Calculated properties

r2SCAN run on extra Ir atom in porous organosilicate glass (SiCOH) with two methyl groups to three Si, q = -1, E_F = E_g/2 above the VBM, average of the lowest-energy sites of all cells (remark: not checked against measurements; the glass is a bond-switching model) finished: solution energy with bulk iridium as the reference state = 4.94 eV, solution energy relative to an isolated Ir atom = -2.16 eV
binary-encounter-Bethe (BEB) theory on Hartree-Fock orbitals with an ωB97M-V threshold run on gaseous MoCl5(SMe), name: pentachloro(methanethiolato)molybdenum (remark: not checked against measurements; its ionization threshold is unsure; spin-contaminated) finished: σ_max (total electron-impact ionization) = 24.7 Å²
PBEsol ΔSCF on r²SCAN+rVV10 geometries run on bare monoclinic ZrO2(001), C atom (in C2H5S; bonded to 2 H, C and S) of reacted EtSH (split into C2H5S (on Zr) and H (on O)), coverage 0.93 per nm² (remark: not checked against measurements; the surface is metastable, as it has a lower form; other products may be lower) finished: C 1s BE shift from C bonded to 2 H, C and S in gaseous EtSH = -1.27 eV
PBEsol run on β-phase Si3N4 (0001) surface with areal densities of 6.0 NH2/nm² and 6.0 NH/nm², band of the symmetric Si-Cl stretch of Cl bonded to Si (mixed with the skeletal bend at SiH bonded to two Cl and N; one mode per cell) at the reacting site after the step N-H* + SiHCl3 → N-SiHCl2* + HCl, 1.5 nm² supercell (remark: such values missed their lab check in r2SCAN+rVV10; the product may have lower forms; less sure, as it couples to atoms that were held) finished: harmonic wavenumber = 492 cm-1
HSE06 ΔSCF on r²SCAN geometries run on β-Ga2O3 (C2/m), vacant O site next to Li incorporated on the Ga sublattice, charge 0, on the O site with 3 Ga at 1.84 to 1.94 Å and the Ga site with 4 O at 1.84 to 1.87 Å, atom: Ga with 5 O at 1.89 to 2.03 Å, 2.2 Å from the defect (remark: such values missed their lab check, which had only other elements) finished: ΔE_B(Ga 2p) relative to the same site in the perfect lattice = 0.69 eV, Ga 2p core-level binding energy shift relative to the average over Ga sites in the perfect crystal = 0.64 eV
RPBE on r²SCAN geometries run on Nb2N (P-31m), Zn incorporated on the N sublattice, most favorable crystallographically distinct site, rich conditions limited only by the pure elements or spontaneous vacancies, no other intermetallics or compounds included (remark: not checked against measurements) finished: solution energy of Zn under Nb-rich conditions, relative to bulk Zn = 3.32 eV, solution energy of Zn under N-rich conditions, relative to bulk Zn = 5.76 eV
r2SCAN run on ZnO, vacant Zn site next to S incorporated on the O sublattice, charge 0, Cs symmetry, atom: the defect's S, with 1 O and 2 Zn as neighbours finished: largest principal self-force constant with all other atoms frozen = 15.9 eV/Å², self-force constant along the middle principal axis with the rest of the lattice frozen = 9.76 eV/Å², on-site IFC (softest axis, other atoms fixed) = 9.32 eV/Å²
PBEsol on HSE06 geometries run on hafnon (HfSiO4), Y incorporated on the Hf sublattice next to La incorporated on the Hf sublattice, charge 0, spin 1, about C1 symmetry, nucleus: Si with 4 O at 1.60 to 1.62 Å, 6.25 Å from the atom with the most spin (remark: the defect's images may have set the spin's place) finished: Voronoi atomic spin population ρ = -0.009 electrons
CCSD(T)//ωB97X-D3(BJ) run on abstraction reaction Zn(C2H5)2 + CH3 → Zn(C2H4)(C2H5) + CH4 in the gas phase finished: ΔH of reaction at 298 K = -46.6 kJ/mol
r²SCAN with semicore states run on amorphous Ga-Zn oxide (Ga:Zn = 5:1), Ga atom (bonded to 4 O at 1.80 to 1.92 Å), defect-free, quenched sample 5 (remark: such values missed their lab check; a learned potential made the glass) finished: ⁷¹Ga quadrupole coupling C_Q (eQV_zz/h) = 20.0 MHz
r²SCAN-D4/SMD//B3LYP-D4 run on neutral hydrolysis of the Ge–N bond of GeF3-NHGe(OH)3 (a model cluster for the oxidized germanium nitride surface) in water, associative mechanism, in pure water, 3 extra water molecules treated explicitly (remark: this method missed its lab check) finished: Gibbs free energy of activation ΔG‡ at 25 °C for the greatest climb from the reactants or any previously reached minimum = 43.4 kJ/mol, log10 of the pseudo-first-order Eyring rate constant per bond in s⁻¹ at 25 °C in pure water = 5.2
LAK on r²SCAN geometries run on indium zinc oxide (amorphous, 1 In per 2 Zn), O atom (bonded to 2 In and 2 Zn at 1.94 to 2.14 Å), defect-free, melt-quenched sample 3 (remark: such values missed their lab check; a learned potential made the glass) finished: NQCC C_Q for ¹⁷O = 2.10 MHz
PBEsol on HSE06 geometries run on amorphous InGaZnO4 with an amorphous Al2O3 overlayer, Cu on Ga's site with added H (charge 0; spin moment 1 μB; 1.5 Å into the amorphous InGaZnO4 from the interface; nearest its centre are Zn at 1.4 Å, O at 1.5 Å and O at 2.0 Å) in a stack (remark: atoms' shifts narrowly missed their lab check; one small model of the interface; includes a wider rearrangement of the stack) finished: change in initial-state Ga 2p binding energy caused by the defect at one atom 2.7 Å from its centre = 0.06 eV, change in initial-state Ga 2p binding energy caused by the defect at one atom 3.2 Å from its centre = 0.27 eV, change in initial-state O 1s binding energy caused by the defect at one atom 3.7 Å from its centre = 0.27 eV, change in initial-state Al 2p binding energy caused by the defect at one atom 3.8 Å from its centre = 0.46 eV, change in initial-state O 1s binding energy caused by the defect at one atom 3.8 Å from its centre = 0.70 eV, change in initial-state O 1s binding energy caused by the defect at one atom 3.9 Å from its centre = 0.31 eV
PBEsol run on α-cristobalite SiO2(101) with a single-silanol density of 4.9 nm⁻², band of the O-C stretch of CH3 bonded to O (the 3rd highest in wavenumber of 3 such; one mode per cell) at the reacting site before the step O-Hf(OMe)3* + H2O → O-Hf(OH)(OMe)2* + MeOH (earlier: Hf(OMe)4 monomer binds at O-H and loses OMe as MeOH), 1.6 nm² supercell (remark: not checked against measurements) finished: out-of-plane IR intensity per cell = 3.3 km/mol
transition-state theory on RPBE//r²SCAN+rVV10 run on Si(100)-(2×1):H (one H per dimer atom), reaction Si-H* + AlMe2Cl → Si-Me* + AlHMeCl (ligand's swap with surface hydrogen), 1.18 nm² surface cell (remark: not checked against measurements) finished: log_10 r for barrier crossing from the gas phase (r in s⁻¹ per unoccupied site, p = 1 Torr, T = 100 °C) = -21.1, log_10 r for barrier crossing from the gas phase (r in s⁻¹ per unoccupied site, p = 1 Torr, T = 200 °C) = -16.7, log_10 r for barrier crossing from the gas phase (r in s⁻¹ per unoccupied site, p = 1 Torr, T = 300 °C) = -13.8, log_10 r for barrier crossing from the gas phase (r in s⁻¹ per unoccupied site, p = 1 Torr, T = 400 °C) = -11.8
r²SCAN+rVV10 run on hydroxylated m-HfO2(-111) surface (OH coverage: 2.3 nm⁻² terminal, 2.3 nm⁻² bridging), band of the bend of OH bonded to two Hf (the lower in wavenumber of 2 such; 2 modes per cell) at the reacting site before the step O-H* + Si2Cl6 → O-Si(SiCl3)Cl2* + HCl (SiCl3 = trichlorosilyl), 1.3 nm² supercell (remark: such values missed their lab check in r2SCAN+rVV10) finished: lowest harmonic frequency in the band = 923 cm-1, harmonic frequency ω of the band's highest-frequency mode = 943 cm-1
HSE06 run on single Si vacancy in the near-interface region of SiO2 on (111)-oriented Si, 0.9 Å into the Si from interface 1, at a site bonded to 1 O + 3 Si (remark: one site in one model; includes a wider rearrangement of the stack; the carrier is trapped on other atoms nearby; its rebonding leaves an atom further out short of a bond; a broken-symmetry spin state; this method missed its lab check) finished: defect level (0/-1) above E_V of silicon = 0.94 eV, energy from the 0/-1 defect level up to the conduction band minimum of silicon = 0.18 eV, E(0/-1) − E_V, with E_V of amorphous SiO2 = 4.44 eV, E_C − E_t (0/-1, a-SiO2) = 3.03 eV
LAK on r²SCAN geometries run on amorphous In-Ga-Zn-O (In:Ga:Zn = 5:1:3), O atom (bonded to 3 In; 3.23 Å from the defect) at an O vacancy holding one H (charge +1; as H on metal; the missing O was bonded to 4 In; nearest metals In at 2.0 Å, In at 2.0 Å, In at 2.3 Å, In at 3.6 Å and In at 3.6 Å) (remark: such values missed their lab check; a learned potential made the glass) finished: NQCC C_Q for ¹⁷O = 4.69 MHz
HSE06 run on α-quartz GeO2, Y incorporated on the Ge sublattice next to Al incorporated on the Ge sublattice, charge -1, spin 1/2, about C1 symmetry, nucleus: O with 1 Al at 1.72 Å and 1 Ge at 1.72 Å, 2.63 Å from the atom with the most spin finished: isotropic ¹⁷O HFCC = -0.34 MHz, A_dip(¹⁷O) (A∥ = A_iso + 2A_dip) = -6.81 MHz, ¹⁷O quadrupole coupling constant = -6.26 MHz, EFG asymmetry parameter η = 0.27, Voronoi atomic spin population ρ = 0.035 electrons, local p-channel spin population (PAW-sphere projection) = 0.033 electrons
HSE06 run on substitutional Sn on an Zn site near the amorphous Al2O3/amorphous InGaZn4O7 interface, distance to interface 2 = 7.0 Å, in a-InGaZn4O7, O coordination number 4 (remark: one site in one model) finished: net spin moment of the cell at charge +2 = 0.00 μB, closest-neighbor bond length of the Sn atom, to O, charge state +2 = 1.961 angstrom, IAO partial charge on Sn (charge state +2) = 1.64 e
LAK on r²SCAN geometries run on amorphous In-Ga-Zn-O (In:Ga:Zn = 4:2:3), In atom (neighbours O at 2.08, 2.08, 2.10, 2.18 and 2.26 Å; nearest metal Ga at 3.13 Å; 5.1 Å from the defect) at an O vacancy holding one H (charge 0; as H on metal; the missing O was bonded to 3 In and 1 Zn; nearest metals In at 1.9 Å, In at 2.4 Å, Zn at 2.5 Å, In at 2.6 Å and Zn at 3.6 Å) (remark: not checked against measurements; a learned potential made the glass; it may ionize in a larger cell; the isotropic part lacks core polarization; this form is never the stable one in HSE06) finished: ¹¹⁵In isotropic hyperfine coupling constant = 119 MHz, smallest-magnitude eigenvalue of the In-115 hyperfine matrix = 115 MHz, middle eigenvalue of the In-115 hyperfine matrix (ordered by magnitude) = 116 MHz, largest-magnitude principal value of the ¹¹⁵In hyperfine tensor = 125 MHz
r2SCAN run on GaAs (F-43m), Cd on Ga's site at the Ga core of the 30° Shockley partial, Burgers vector 1/6⟨112⟩, line along ⟨110⟩, glide plane (111), core structure: glide set, with its core atoms paired along the line, one defect per 16.0 Å of line (remark: not checked against measurements; includes the potential of a charged line, which depends on the cell) finished: ε(+1/-1) − E_VBM,bulk at the core = 0.51 eV
HSE06 run on α-Al2O3 (R-3c), Ga on Al's site next to Mg on Al's site, charge +1, spin 1, about C1 symmetry, nucleus: O with 3 Al at 1.86 to 2.04 Å, 6.17 Å from the atom with the most spin finished: local p-channel spin population (PAW-sphere projection) = 0.551 electrons
HSE06 on r²SCAN+rVV10 geometries run on vacancy-compensated Ga-doped Hf0.5Zr0.5O2 (monoclinic, P21/c) with 12.5% Ga on cation sites and 3.12% vacancies on O sites, Hf14Zr14Ga4O62 SQS supercell, one configuration, matched to the polar phase's (111) plane at +2% biaxial strain, own lowest-energy orientation (remark: not checked against measurements; the polar phase is strongly distorted) finished: highest occupied level relative to that of the polar Pca2_1 film, aligned at the anions = 0.02 eV, conduction-band offset relative to the polar Pca21 film (anion-aligned) = -0.05 eV